Simulation summary

When the removal of one surface atom as SiF2(g) on silicon (100) surface, initially bare with p(2×2) buckled dimers, with 8.5 × 10¹⁴ F atoms/cm² adsorbed (lateral cell area of 1.18 nm²) is calculated with RPBE//r²SCAN+rVV10 (remark: not checked against measurements; a rebuilt layer, which a real surface needn't reach; an upper bound), the removal energy (at the easiest site found, with any ligands taken from the surface) is 1.95 eV.
When the removal of one surface atom as SiCl3(g) on Si0.5Ge0.5(100)-2×1 with one H per dimer atom, post-adsorption of 2.4 HCl/nm² (lateral cell area of 1.23 nm²) is calculated with r²SCAN+rVV10 (remark: not checked against measurements; a rebuilt layer, which a real surface needn't reach; an upper bound; one random arrangement of the alloy), the removal energy (at the easiest site found, with any ligands taken from the surface) is 3.02 eV.
We ran rev-vdW-DF2//r²SCAN+rVV10 on the removal of one surface atom as Cu(g) on O adsorbed on clean Cu(100), coverage 3.9 nm⁻² (lateral cell area of 1.01 nm²) (remark: not checked against measurements; an upper bound) and found that its removal energy (at the easiest site found, with any ligands taken from the surface) is 4.13 eV.